Simulation summary

| formula | system | method | remark | harmonic frequency [cm-1] |
|---|---|---|---|---|
| α-cristobalite SiO₂(101) surface with 4.9 single silanol groups per nm² | band of the bend of OH bonded to Hf and Zr (mixed with the Zr-O stretch of OH bonded to Hf and Zr; the 3rd highest in wavenumber of 3 such; one mode per cell) at the reacting site after the step Zr-O-H* + HfCl4 → Zr-O-HfCl3* + HCl (earlier: ZrCl4 binds at O-H and loses Cl as HCl, then H2O replaces the grafted group's Cl with OH, releasing HCl (three times)), lateral cell size 1.6 nm² | rev-vdW-DF2 | such values missed their lab check in r2SCAN+rVV10; the product may have lower forms | 459 |